## η2-CuAl, (101) surface orientation, [010] transport direction, no grain boundaries, purely diffuse surface scattering
r²SCAN + a Boltzmann size-effect model results
remark: not checked against measurements; its bulk resistivity comes from a calculation that missed its lab check
295 K resistivity of a 5 nm-thick film: 12.2 μΩ·cm
295 K resistivity of a 10 nm-thick film: 8.62 μΩ·cm
295 K resistivity of a 20 nm-thick film: 6.46 μΩ·cm

## MnCl2(10-14), top Mn atom (originally bonded to 5 Cl), 1.58 nm² cell
r²SCAN+rVV10 results
Bader partial charge on the manganese atom: 1.41 e
length of the shortest bond between Mn and a surface atom: 2.41 Å

## wurtzite GaN with 16.7% Ca and 8.33% Ta on the cation sublattice, zero stress, single Ga36Ca8Ta4N48 SQS, lowest-energy unconstrained switching path found, 48 f.u. reversed
HSE06 on r²SCAN+rVV10 geometries results
computed bandgap energy (at the transition state): 2.5 eV

## Si(100)-(2×1), with one OH and one H on each dimer, and every OH on the same side of the row, reaction O-H* + O-HfCl3* → (O)2HfCl2* + HCl (later ligand exchange; following O-H* + HfCl4 → O-HfCl3* + HCl; the grafted Hf is bonded to one O and one OH of the surface), 1.18 nm² cell
r²SCAN+rVV10 results
remark: not checked against measurements
reaction energy with products at infinite separation: 0.82 eV
ΔE_rxn (adsorbed products, before desorption): 0.37 eV
energy cost of desorbing the gaseous product from the surface: 0.45 eV

## hexagonal gallium nitride, B replacing Ga complexed with Zn replacing Ga, charge -1, C1 symmetry, atom: the defect's B, with 4 N as neighbours
r2SCAN results
highest single-atom vibrational wavenumber with all other atoms frozen: 678 1/cm
ν̃_E (intermediate-stiffness axis, all other atoms fixed): 602 1/cm
lowest principal Einstein frequency of the atom with the rest of the lattice held fixed: 588 1/cm

## electron-impact ion-pair formation from gas-phase TaHCl2 giving TaHCl⁺ and Cl⁻
B2GP-PLYP-D3(BJ)//ωB97X-D3(BJ) results
remark: not checked against measurements
thermochemical threshold at 0 K: 9.22 eV

## tetragonal RuZn3 in No. 139
r²SCAN+rVV10//rev-vdW-DF2 results
remark: not checked against measurements
ΔfG at T = 200 °C within the harmonic approximation: -0.155 eV/atom
ΔfG at T = 300 °C within the harmonic approximation: -0.151 eV/atom
ΔfG at T = 400 °C within the harmonic approximation: -0.146 eV/atom

## interstitial H in amorphous In-Ga-Zn oxide (In:Ga:Zn = 2:1:3), 162-atom sample no. 6, Fermi level at the conduction band minimum, against ½H2
HISS results
remark: a learned potential made the glass; not checked against measurements
formation energy of the energetically most favourable site, charge +1: -1.15 eV
formation energy at the energetically preferred site for net charge -1, taking only the hydride form for the -1 state: 0.56 eV

## α-AlF3(11-20), reaction Al* + 3 F* + HNMe2(g) → Al vacancy + AlF2(NMe2)(g) + HF(g) at a top Al atom (originally bonded to 5 F), 1.39 nm² surface cell
HSE06-D3(BJ)//r²SCAN+rVV10 results
remark: r2SCAN+rVV10 missed its lab check on which materials etch
overall reaction energy, normalized per atom removed: 4.74 eV

## W adatom on a free-standing 1T-PtS2 monolayer with a nearest-neighbour S divacancy across the layer, one vacancy in the top and one in the bottom face, most stable binding configuration
r²SCAN+rVV10 results
remark: a lower state that displaces an atom of the sheet isn't counted
normal distance to the central plane of the 2D layer: 0.18 Å
Bader charge on the W atom: 1.50 e
Hirshfeld-partitioned spin magnetization on W: 0.00 μ_B
total spin magnetic moment: 0 μ_B
shortest W-Pt distance: 2.31 Å
shortest W-S distance: 2.32 Å

## the aqueous equilibrium [PO3(OH)]²⁻ ⇌ [PO4]³⁻ + H⁺
ωB97M-V/C-PCM//B3LYP-D4 with no outer waters and a literature proton hydration energy results
remark: the same calculation in ωB97M-V/SMD missed its lab check
−log₁₀ Ka (T = 25 °C): 29.7

## wurtzite-phase AlN(0001) film with top and bottom CoAl(110) electrodes shorted together, 8-cation-layer film, CoAl (CsCl structure) strained to the film lattice, abrupt monodomain model, polarization pointing from the first layer to the last
r²SCAN+rVV10 results
remark: not checked against measurements
DOS at the Fermi level in cation layer 1: 0.0084 per eV per cation
DOS at the Fermi level in cation layer 2: 0.0011 per eV per cation
DOS at the Fermi level in cation layer 3: 0.00011 per eV per cation
DOS at the Fermi level in cation layer 4: 1.5e-05 per eV per cation
DOS at the Fermi level in cation layer 5: 3.6e-05 per eV per cation
DOS at the Fermi level in cation layer 6: 0.00041 per eV per cation

## oxidative attack by aqueous Cl2 on the Ge–H bond of the Ge model cluster GeH(GeH3)2-H, 3 further explicit waters, etchant at 1 mol/L
LC-ωPBE-D3(BJ)/SMD//B3LYP-D4 results
remark: this method missed its lab check
G_rel of the reactant complex (RC) at 25 °C, with the infinitely separated reactants set to zero: 33.8 kJ/mol
G(product complex) − G(separated reactants) at 25 °C: -285.2 kJ/mol

## gaseous RuCl2(CO)2, name: dicarbonyldichlororuthenium
r²SCAN-D4//ωB97X-D3(BJ) results
remark: not checked against measurements
VIE: 9.36 eV
electron affinity at the fixed neutral geometry: 2.06 eV
EA_adiab: 3.16 eV
anion vertical detachment energy: 4.36 eV

## gaseous MoBr4, name: molybdenum tetrabromide
ωB97X-D3(BJ) results
Hirshfeld atomic charge of Mo: 0.49 e
q_Hirshfeld per Br atom: -0.12 e
Hirshfeld ρs(Mo): 1.55
Hirshfeld spin population per Br atom: 0.11

## amorphous SiO2 with 4.1 OH/nm², (cyclopentadienyl)indium adsorbed on a full inhibitor layer of (dimethylamino)trimethylsilane (bound by SiMe3(NMe2) + H* → SiC3H9* + C2H7N; 2.8 per nm²), 1.45 nm² supercell, gas pressure 10 Pa
transition-state theory on ωB97M-V//r²SCAN+rVV10 results
remark: not checked against measurements; one patch of a glass that a learned potential made; the slab has a lower form; with estimated vibrations
lg θeq for molecular adsorption at 250 °C, with no reactions considered: -8.0